1. clean Mo(110) surface, reaction Mo(PhEt)2 → C16H19Mo* + H* (by C-H scission; Mo(PhEt)2 = bis(ethylbenzene)molybdenum) at a full inhibitor layer of pyridine (bound by pyridine → C5H4N* + ½ H2; 4.6 per nm²), less one molecule per cell,, in-plane cell area 1.54 nm²: r2SCAN+rVV10 (remark: not checked against measurements; a spectator ligand has slipped on or left its metal; a structure isn't fully relaxed) transition-state energy (relative to the separated reactants) 1.19 eV, shift of the transition-state energy by the inhibitor (inhibited less uninhibited surface, each at its best site) 4.71 eV, reaction energy (from the separated reactants to the adsorbed products) -0.12 eV
2. hybrid organosilica glass (SiCOH) with CH2 substituted for one in four bridging oxygens (simulation cell Si32C16O48H32), one Kr atom, in the ring of 12 Si, 3 C and 9 O atoms forming one cell's bottleneck, centered 1.58 Å from the closest atom of the undeformed glass, with a closest contact of 2.45 Å between Kr and H: r2SCAN+rVV10 (remark: not checked against measurements; the glass is a bond-switching model) barrier to permeation (highest point of the easiest path through the glass, relative to the free gas) 0.49 eV, barrier to diffusion (highest point of the easiest path through the glass, relative to the lowest site) 0.78 eV, zero-point correction to the barrier to permeation 0.01 eV
3. the gas-phase reaction BeEt2 → BeEt + Et: a collision-limit estimate on PBE0-D3(BJ) (remark: not checked against measurements) log10 of an upper bound on the high-pressure rate constant in s⁻¹ (200 °C) -18.7, log10 of an upper bound on the high-pressure rate constant in s⁻¹ (300 °C) -12.0, log10 of an upper bound on the high-pressure rate constant in s⁻¹ (400 °C) -7.4
4. clean Pt(111) surface, inhibitor layer of aniline (bound by aniline → aniline*), in-plane cell area 1.67 nm²: optB88-vdW//r2SCAN+rVV10 (remark: r2SCAN+rVV10 missed its lab check on layers' densities and losses) saturation coverage (until sites run out or further molecules gain over 1.0 eV less than the first) 1.8 molecules per nm²
5. hydrogenated amorphous silicon carbon nitride (SiCN:H) with 39 at.% H (model composition Si36N22C28H54), reaction Si-H + NH3 → Si-NH2 + H2 of one molecule with one Si-H bond, one representative 1.49 Å bond, attacked Si coordinated by 2 H and 2 C, leaving H by 1 Si: r2SCAN+rVV10 (remark: this method missed its lab check on reaction energies; the glass is a bond-switching model; includes a lasting rearrangement of the glass) free energy of reaction (each gas at 1 bar, with the by-product removed to the gas, 25 °C) -0.44 eV, free energy of reaction (each gas at 1 bar, with the by-product removed to the gas, 400 °C) -0.34 eV, free energy of reaction (each gas at 1 bar, with the by-product removed to the gas, 900 °C) -0.26 eV
6. gas-phase ion-pair formation e⁻ + Ru(allyl)I → Ru(allyl)⁺ + I⁻ + e⁻: B2GP-PLYP-D3(BJ)//ωB97X-D3(BJ) (remark: not checked against measurements) thermochemical threshold energy at 0 K 6.74 eV
7. gaseous GeHBr2, name: dibromogermyl radical: binary-encounter-Bethe (BEB) theory on Hartree-Fock orbitals with an ωB97M-V threshold (remark: not checked against measurements) total electron-impact ionization cross section at 10 eV 0.131 Å², total electron-impact ionization cross section at 12 eV 0.546 Å², total electron-impact ionization cross section at 15 eV 2.46 Å², total electron-impact ionization cross section at 20 eV 5.53 Å², total electron-impact ionization cross section at 30 eV 9.14 Å², total electron-impact ionization cross section at 50 eV 11.4 Å²
8. elementary step CH2NH* + * → CH2* + NH* on Si-terminated Mo5Si3(110): rev-vdW-DF2 (remark: this method missed its lab check; a much lower path may exist) activation barrier from the adsorbed reactant 1.68 eV, energy of the transition state relative to the gas-phase reactant -0.59 eV
9. amorphous indium gallium zinc oxide with an atomic ratio of In:Ga:Zn = 10:1:1, O atom (bonded to 3 In at 2.05 to 2.12 Å), melt-quench model no. 1, without defects: HSE06 on r2SCAN geometries (remark: such values missed their lab check; a learned potential made the glass) quadrupole coupling C_Q of ¹⁷O 4.63 MHz
10. La-Ta co-doped m-ZrO2 (P21/c), 6.25 cat% La and 6.25 cat% Ta, 0% biaxial strain relative to the polar phase's (001) plane, lowest-energy orientation for this phase, one Zr28La2Ta2O64 SQS cell: r2SCAN+rVV10 effective coordination number of O 3.3, mean bond length of O 2.141 Å
11. wurtzite CdS (P63mc), Al on Cd's site: DD-RSH-CAM (remark: this method missed its lab check) highest stable charge 1 e, lowest stable charge 0.00 e
12. hydroxylated (-111) surface of monoclinic ZrO2, with 4.5 bridging OH groups per nm², H2 adsorbed on a full inhibitor layer of butanal (bound by butanal + H* → C4H9O*; 3.0 per nm²), 1.33 nm² supercell, gas pressure 10 Pa: transition-state theory on r2SCAN+rVV10 (remark: this method missed its lab check on layers' densities and losses; the reference surface relaxed to a lower form) log10 of the equilibrium fractional coverage by the intact molecule, ignoring reactions (250 °C) -8.2
13. Li and Ta co-doped wurtzite GaN (8.33% and 8.33% of cation sites, respectively), zero external stress, random alloy modelled by one Ga40Li4Ta4N48 SQS, no domain walls: HSE06 (remark: not checked against measurements) piezoelectric constant e33 0.77 C/m², piezoelectric constant e31 -0.41 C/m², piezoelectric constant e15 -0.21 C/m², piezoelectric constant e31,f of a clamped film -0.65 C/m²
14. silicon-I, substitutional B dopant next to a Fe interstitial, charge +1, spin 2, about Cs symmetry, nucleus: Si with 4 Si at 2.36 to 2.40 Å and 1 Fe at 2.87 Å, 2.87 Å from the atom with the most spin, mean of 2 alike: DD-PBE0 on HSE06 geometries net spin on the atom (in its Voronoi cell) 0.006 electrons
15. germanium (Fd-3m, no. 227), substitutional P on the Ge site at the 90° Shockley partial dislocation, Burgers vector 1/6⟨112⟩, line along ⟨110⟩, glide plane (111), core structure: glide set, with the double-period reconstruction, one defect per 16.1 Å of line: HSE06 on r2SCAN geometries (remark: not checked against measurements; an electronic state is unsure) most stable charge state (at the core, Fermi level at mid-gap) 1 e, most stable charge state (in the bulk, Fermi level at mid-gap) 1 e
16. Cl⁺ fragment ion production via e⁻ + InCl(NH2)2 → In(NH2)2 + Cl⁺ + 2e⁻ in the gas phase: ωB97M-V//ωB97X-D3(BJ) (remark: not checked against measurements) thermochemical threshold energy at 0 K 17.08 eV
17. O interstitial in amorphous InGaZnO4 (cooling rate 3 K/ps), site relaxing to a peroxide at q = 0, first O: d(O–Zn) = 2.05 Å, d(O–In) = 2.24, 2.26 Å, second O: d(O–In) = 2.13, 2.17 Å, EF = E_CBM, μ_O = ½E(O2): DD-PBE0 (remark: a learned potential made the glass; not checked against measurements, and a related check on crystals missed; one site in one model) formation energy (charge 0) 0.99 eV
18. amorphous In2O3, In atom (bonded to 6 O; 2.51 Å from the defect) at interstitial H (charge -1; as H on metal; nearest metals In at 1.8 Å, In at 2.0 Å, In at 2.5 Å, In at 3.3 Å and In at 3.7 Å): r²SCAN (remark: not checked against measurements; a learned potential made the glass; usually not the lowest form at this charge; without the cell's charged background, about 0.2 eV higher per unit of positive charge; with the core hole its sign may differ) initial-state In 1s binding-energy shift (relative to its element's mean in the defect-free film) 0.07 eV, initial-state In 1s binding-energy shift (relative to the same atom without the defect) 0.10 eV
19. CH2OH/Cu(111): rev-vdW-DF2 net Bader charge on the adsorbate -0.26 e, work function change on adsorption (one adsorbate per 0.9 nm²) -0.45 eV, highest harmonic wavenumber of the adsorbate 3567 cm-1
20. gaseous MoO2Cl(NEtMe), name: chloro(ethylmethylamido)dioxomolybdenum: ωB97X-D3(BJ) N-Mo-O angle 108 degrees, O-Mo-O angle 112 degrees
21. loss of one H atom from adsorbed CH3N(CH)CH2 to the Al/Ir-terminated IrAl(110) surface, leaving CH3N(CH)CH* and H*: RPBE//rev-vdW-DF2 activation barrier from the adsorbed reactant 1.03 eV
22. As dangling bond (backed by two Ga and one As) near the interface of Al2O3 on As-terminated GaAs(001), 1.6 Å into the GaAs from interface 2, the lower As-terminated (001) face of GaAs against Al2O3, total charge 0, reaction: among the atoms of As• + H2O, a step that breaks Ga-As and O-H and forms As-H and Ga-O: r²SCAN (remark: one path at one site in one model; a more direct path may be much lower; only H's modes are counted; not checked against measurements) zero-point correction to the forward barrier (with hydrogen) -0.165 eV, zero-point correction to the forward barrier (with deuterium) -0.116 eV, zero-point correction to the reverse barrier (with hydrogen) -0.058 eV, zero-point correction to the reverse barrier (with deuterium) -0.041 eV, zero-point correction to the reaction energy (with hydrogen) -0.107 eV, zero-point correction to the reaction energy (with deuterium) -0.075 eV
23. isolated neutral B–Rh diatomic system, zero of energy at infinitely separated atoms, lowest electronic state obtained: scalar-relativistic Hartree-Fock (remark: not checked against measurements) interaction energy (0.9 Å apart) 52.59 eV, interaction energy (1 Å apart) 28.92 eV, interaction energy (1.1 Å apart) 15.39 eV, interaction energy (1.2 Å apart) 7.626 eV, interaction energy (1.3 Å apart) 3.213 eV, interaction energy (1.4 Å apart) 0.799 eV
24. 1L-Ga2S3 (α-In2Se3 type), at +4% biaxial strain, in a form that is polar, but stacked as AbBaC, on the polar form's lattice: r2SCAN+rVV10 (remark: not checked against measurements) energy relative to the polar form 3.25 meV per 5-atom cell